Calculated properties

Within DFT-HSE06, Ti on B's site in BN [F-43m] (charge 0, spin 1/2, about D2d symmetry, nucleus: B with 4 N at 1.56 to 1.57 Å, 3.61 Å from the atom with the most spin, mean of 4 alike) (remark: in a test radical the isotropic part was over 25% off the all-electron value) is found to have an isotropic ¹¹B hyperfine coupling a of 0.14 MHz and an axial ¹¹B hyperfine coupling b (A∥ = a + 2b) of 0.59 MHz.